crystal & symmetry & case & functional & remark & result \\
\hline
CdZn4S5 & Cm & neutral Cd_i, 30-atom supercell, referenced to the pure elements & r²SCAN & - & energy of formation 3.95 eV \\
Ba2Sr2PBr5 & Immm & - & HSE & doubtful: the cell and its end members may not have kept one structure & Sr4PBr5–Ba4PBr5 mixing energy (C2/m endmembers as reference) -8.061 meV per atom \\
Pd4Cu3As & I4/mmm & neutral Pd_As, 32-atom supercell & optB88-vdW & - & density of states within about 0.4 eV of the Fermi energy 0.399 states/eV per atom \\
Mg4IrNiIn2 & P-6m2 & Al_Mg (next to 3 In, 3 Ir, 4 Mg and 1 Ni), with 6.25% aluminum & DFT-LDA & - & density of states within about 0.4 eV of the Fermi energy 0.449 states/eV per atom \\